low-cristobalite SiO2 (101) facet terminated by single silanols at 4.9/nm², C atom (in C7H12NOZr; bonded to 3 H and N; one of 2 alike) of the adsorbed product of the step O-Zr(C5H5)(NMe2)2* + H2O → O-Zr(C5H5)(NMe2)(OH)* + HNMe2 (earlier: ZrCp(NMe2)3 binds at O-H and loses NMe2 as HNMe2), areal coverage of 0.61 per square nanometer | PBEsol ΔSCF on r2SCAN+rVV10 geometries (remark: not checked against measurements; the product may have lower forms) | core-level C 1s binding-energy shift (relative to C bonded to 3 H and N in gaseous ZrCp(NMe2)3): 0.17 eV